First-principles data

formula	symmetry	system	method	remark	result
C (carbon)	Fd-3m	defect pair of a substitutional beryllium atom and a hydrogen interstitial, total spin moment of 1 μB in the 0 charge state and 0 μB in the -1 charge state	HSE06 hybrid DFT	the carrier changes its orbital on the way; from an extrapolated curve; such barriers missed their lab check, and real ones can be far lower	classical hole capture barrier at charge -1 from the configuration coordinate diagram 0.32 eV
adsorbed SiH$_3$N(CH$_3$)$_2$ on tetragonal WSi$_2$(112) (Si termination, 12.9 O/nm² preadsorbed)	-	slab cell with a surface area of 1.24 nm²	r2SCAN+rVV10//rev-vdW-DF2	the same calculation in rev-vdW-DF2 missed its lab check on clean surfaces; the surface itself rearranges; may include a further rebuilding of the surface	E$_{ads}$ (negative if bound) -1.65 eV; shift in adsorption energy vs. the clean surface (positive if weaker) -0.22 eV
InAs (indium(III) arsenide)	F-43m	constant hydrostatic P = −2 GPa, tension ∥ [100], other σ$_{ij}$ relaxed, σ and ε referenced to the state under P alone	r2SCAN meta-GGA	-	[010] lateral strain at a longitudinal tensile strain of 1% -0.3 %; [010] lateral strain at a longitudinal tensile strain of 2.5% -0.8 %; [010] lateral strain at a longitudinal tensile strain of 5% -1.5 %; [010] lateral strain at a longitudinal tensile strain of 7.5% -2.2 %; [010] lateral strain at a longitudinal tensile strain of 10% -2.7 %; [010] lateral strain at a longitudinal tensile strain of 12.5% -3.2 %
V_Si near the interface of Si$_{0.5}$Ge$_{0.5}$ grown pseudomorphically on Si(001)	-	7.5 Å deep on the Si side of interface 1, 4 Si bonds at the site	HSE06 hybrid DFT	one site in one model; this method missed its lab check	effective correlation energy U (negative for negative-U behavior), charge state +1 0.05 eV; effective correlation energy U (negative for negative-U behavior), charge state 0 0.59 eV; effective correlation energy U (negative for negative-U behavior), charge state -1 0.13 eV
gaseous NbF4(OiPr)⁻	-	doublet, anion of: tetrafluoro(isopropoxo)niobium	ωB97X-D3(BJ)	-	ZPE 2.884 eV
amorphous In-Zn oxide (In:Zn = 5:1)	-	Zn atom (bonded to 4 O; 2.38 Å from the defect) at interstitial H (charge +1; as a hydroxyl; nearest metals Zn at 2.4 Å, In at 2.7 Å, In at 2.8 Å, In at 3.0 Å and In at 3.5 Å)	HSE06 on r2SCAN geometries	such values missed their lab check; a learned potential made the glass; the sign means little, as η is near 1	C_Q(⁶⁷Zn) -16.8 MHz
the reaction Ru(chd)(CO)3* → Ru(chd)(CO)2* + CO* on Ru/Si-terminated CsCl-type RuSi(110)	-	chd: 1,3-cyclohexadiene	RPBE//rev-vdW-DF2	this method puts whole depositions too far uphill	ΔE$_{rxn}$ (species adsorbed separately) -1.08 eV
Ni$_3$Al (trinickel aluminide)	Pm-3m	antisite disorder, S = 0.00 on a scale from 0 (random) to 1 (ordered), ferromagnetic start, static atoms, directional average, majority and minority spin currents in parallel	r2SCAN + Kubo-Greenwood on PBEsol geometries	not checked against measurements; spin mixing could raise it; any ferromagnetism of this host is weak, and may not be real; this functional tends to overestimate metals' moments	residual (zero-temperature) resistivity 48.3 μΩ cm